DFT results

DFT-r2SCAN gives As3Ga5NP [Cm] (at 6 GPa) a calculated electronic band gap of 0.5 eV.